Simulation summary

Formula & Space group & Case & Method & Remark & Result \\
\hline
gas-phase dissociative ionization e⁻ + Hguan → guan⁺ (rearranged) + H + 2 e⁻ & - & parent molecule: N,N'-diisopropyl-N'',N''-dimethylguanidine, guan: the neutral radical of the N,N'-diisopropyl-2-dimethylamidoguanidinato ligand & B2GP-PLYP-D3(BJ)//ωB97X-D3(BJ) & this method's mean absolute error is over its lab check's limit & thermochemical onset at 0 K 9.42 eV \\
silicon nitride wet-etch step in which H2O cleaves the Si-N bond of the model cluster Si(OH)3-NH2 in aqueous solution & - & 3 additional explicit water molecules, pure water, associative pathway, not the lowest one found & LC-ωPBE-D3(BJ)/SMD//B3LYP-D4 & this method missed its lab check; ωB97M-V's Si-N barriers are far below those from measured etch rates & ΔG‡(25 °C, largest rise from reactants or any earlier minimum) 55.8 kJ mol⁻¹ \\
gas-phase reaction Zr(OtBu)4 + HF → ZrF(OtBu)3 + tBuOH & - & - & r2SCAN-D4//PBE0-D3(BJ) & not checked against measurements; the saddle lies below the separated products; the reactants first form a complex; the barrier from the reactants' complex may be much higher & H_TS − ΣH(separated reactants) at 298 K, one step -57.6 kJ mol⁻¹ \\
single Cu adatom on bare CoSi2(111), ending in a Si-Co-Si trilayer & - & - & transition-state theory on r2SCAN+rVV10 & this method missed its lab check on barriers & hop frequency per pathway in the easiest direction at 25 °C 1.7e-07 s⁻¹; hop frequency per pathway in the easiest direction at 100 °C 0.0017 s⁻¹; hop frequency per pathway in the easiest direction at 250 °C 57 s⁻¹; hop frequency per pathway in the easiest direction at 400 °C 19000 s⁻¹ \\
W(110) (clean surface) & - & reaction Hf(NMe2)4 → Hf(NMe2)3* + NMe2* (Hf(NMe2)4 = tetrakis(dimethylamido)hafnium) at a full inhibitor layer of thiophene (bound by thiophene → C4H4S*; 2.7 per nm²), slab cell with a surface area of 1.48 nm² & r2SCAN+rVV10 & - & partial charge of the reacting W atom at the transition state from Bader analysis 0.85 e; partial charge of the reacting Hf atom at the transition state from Bader analysis 2.37 e; partial charge of the reacting N atom at the transition state from Bader analysis -1.18 e \\
amorphous SiO2 with 4.1 OH per nm² & - & reaction O-H* + RuO4 → O-RuO3(OH)*, 1.45 nm² cell & HSE06-D3(BJ)//r2SCAN+rVV10 & not checked against measurements; its electronic state is in doubt; one patch of a glass that a learned potential made; the slab has a lower form & energy change of reaction from isolated reactants to adsorbed products 0.64 eV \\
gas-phase ion-pair formation e⁻ + C6HF5 → C6HF4⁺ (SMILES Fc1[c]cc(F)c(F)c1F) + F⁻ + e⁻ & - & parent molecule: pentafluorobenzene & ωB97M-V//ωB97X-D3(BJ) & not checked against measurements & thermochemical onset at 0 K 11.49 eV \\
S diffusing outward at the Al(111) surface & - & θ_S = 2.0 nm⁻², IS: lowest subsurface minimum at depth ≤ 2.15 Å, FS: lowest on-surface minimum & BEEF-vdW on rescaled rev-vdW-DF2 geometries & not checked against measurements; a host atom moved far off its site & overall energy barrier without zero-point correction 0.09 eV \\
a free-standing (011) film of 3 cation layers cut from antipolar orthorhombic (Pbca) HfO2 & - & indexed on a 10.0 × 5.2 × 5.0 Å cell, bare & r2SCAN+rVV10 & not checked against measurements; the film left that phase as it relaxed, and what it became depends on the search & distance between cation planes 1 and 2, counting inward from the surface (average of top and bottom faces) 1.566 angstrom \\
gas-phase reaction Ti(OMe)4 + HF → TiF(OMe)3 + MeOH & - & - & ωB97M(2)//PBE0-D3(BJ) & not checked against measurements; the reactants first form a complex; the barrier from the reactants' complex may be much higher & H_TS − ΣH(separated reactants) at 298 K, one step -28.8 kJ mol⁻¹ \\
hexagonal gallium mononitride & - & N–Al defect pair (N_i–Al_Ga), charge -1, atom: Al with 5 N at 1.85 to 1.96 Å, part of the defect & HSE06 ΔSCF on r2SCAN geometries & such values missed their lab check, which had only other elements & Al 2p BE shift referenced to the aluminum-on-gallium defect with charge 0 -0.73 eV \\
gaseous Si(CF3) & - & name: (trifluoromethyl)silicon & ωB97X-D3(BJ) & - & Si-C internuclear distance 1.966 angstrom \\
gaseous RuCl2(CO)2⁻ & - & doublet, anion of: dicarbonyldichlororuthenium & ωB97X-D3(BJ) & - & ZPE 0.520 eV; lowest normal-mode frequency (harmonic) 38 cm⁻¹; highest ν_harm 2107 cm⁻¹ \\
gas-phase dissociative electron attachment e⁻ + TiCl2(NMe2)2 → TiCl(NMe2)2⁻ + Cl & - & - & B2GP-PLYP-D3(BJ)//ωB97X-D3(BJ) & not checked against measurements; a ground state's spin is unsure & thermochemical onset at 0 K 4.31 eV \\
P substituting for Ru at the coincidence interface of RuAl(110) with Ta-terminated WC-type TaN(0001) & - & most stable site, one solute atom per 1.51 nm², matched at 6:10 surface cells, rotated by 24.7°, TaN strained by 1.6% and -0.5% & r2SCAN & an idealized interface, with no sites tried inside the TaN; a lower, rearranged form isn't counted & d_min(P-Ru) at the P solute 2.30 angstrom; d_min(P-Al) at the P solute 2.36 angstrom; d_min(P-Ta) at the P solute 2.36 angstrom; net atomic charge of the P solute (Bader) -1.56 e; volume of the Voronoi polyhedron around the P solute 14.7 Å3 \\
cleavage of the Ge-H bond in GeH(GeH3)2-H (Ge cluster model) by aqueous OH⁻ & - & extra explicit H2O: 3, etchant: 1 mol/L, pathway: direct, no adduct & ωB97M-V/SMD//B3LYP-D4 & this method missed its lab check; no saddle was found, so a constrained structure stands in for it & electronic energy of the first transition state relative to the separated reactants (Ge-O forms and Ge-H breaks) 76.3 kJ/mol \\
AlCl2I adsorbed on Al/Co-terminated CoAl(110) & - & - & optB88-vdW//rev-vdW-DF2 & the same calculation in rev-vdW-DF2 missed its lab check on binding energies; a pose with a barely broken bond is lower; some starts fell apart, so it may be short-lived & harmonic Gibbs free energy of adsorption at 10 Pa and 200 °C -1.14 eV; harmonic Gibbs free energy of adsorption at 10 Pa and 300 °C -0.88 eV; harmonic Gibbs free energy of adsorption at 10 Pa and 400 °C -0.63 eV \\
amorphous multicomponent oxide with In, Ga and Zn cations in a mole ratio of 5:1:3 & - & Zn atom (neighbours O at 1.89, 1.90 and 1.90 Å; nearest metal Zn at 3.06 Å; 2.28 Å from the defect) at an O vacancy (charge +2; the missing O was bonded to 2 In and 2 Zn; nearest metals Zn at 2.3 Å, In at 2.6 Å, Zn at 2.8 Å, In at 2.8 Å and Ga at 3.1 Å) & LAK ΔSCF on r2SCAN geometries & not checked against measurements; a learned potential made the glass; includes a lasting rearrangement of the glass; without the cell's charged background, about 0.2 eV higher per unit of positive charge & Zn 2p core-level binding energy shift relative to the Zn average in the defect-free film 1.22 eV \\
cubic diindium trioxide & - & vacancy–vacancy defect pair (Vac_O–Vac_In), charge -1, on the In site with 6 O at 2.13 to 2.23 Å, atom: In with 5 O at 2.10 to 2.14 Å, 2.4 Å from the defect & HSE06 ΔSCF on r2SCAN geometries & such values missed their lab check, which had only other elements & In 3d XPS chemical shift vs. the equivalent site in the defect-free crystal 0.42 eV; In 3d binding energy minus its site-averaged value in the defect-free lattice 0.38 eV \\
isolated Ca⁰–Tc⁰ atom pair & - & μ < 0 if Tc is δ−, lowest-energy electronic solution found & scalar-relativistic r2SCAN & - & dipole moment function μ(R) at R = 2 Å -4.28 D; dipole moment function μ(R) at R = 2.2 Å -3.29 D \\
amorphous multicomponent oxide with In, Ga and Zn cations in a mole ratio of 1:4:1 & - & Zn atom (bonded to 4 O; 3.95 Å from the defect) at an O vacancy holding one H (charge -1; as H on metal; the missing O was bonded to 3 Ga; nearest metals Ga at 1.5 Å, Ga at 1.6 Å, Ga at 2.1 Å, Ga at 2.7 Å and Ga at 3.4 Å) & r2SCAN & not checked against measurements; a learned potential made the glass; metals trap two of the electrons, and in HSE06 such forms are almost never as stable as charge +1; without the cell's charged background, about 0.2 eV higher per unit of positive charge; with the core hole its sign may differ & Zn 1s binding energy shift in the initial-state approximation, relative to the Zn mean in the pristine film -0.24 eV; initial-state ΔBE(Zn 1s) vs. the same atom without the defect 0.02 eV \\
wurtzite ZnO & P63mc & Ga on Zn's site next to Na on Zn's site, charge 0, atom: Na with 4 O at 2.16 to 2.21 Å, part of the defect & r2SCAN & - & net Bader charge on Na in the ground state 0.84 e \\
second transition state in the aqueous cleavage of the Al-O bond of Al(OH)2(H2O)-OSi(OH)3 (a cluster model of a silicate of Al) by Cl⁻ & - & 3 further explicit waters, etchant at 1 mol/L, a path on which the metal first binds the new group; at this point: Al-O breaks & ωB97M-V/SMD//B3LYP-D4 & - & Al-O Wiberg bond order (bond to the leaving group) 0.19; IAO atomic charge at the Al centre 1.34 e; charge of the departing O atom in the intrinsic atomic orbital basis -0.87 e \\
alpha-aluminum(III) oxide & - & N on the O site (N_O), charge +3, atom: O with 1 N at 1.49 Å and 3 Al at 1.86 to 2.17 Å, 1.5 Å from the defect & HSE06 ΔSCF on r2SCAN geometries & such values missed their lab check & O 1s BE shift vs. pristine crystal 3.84 eV \\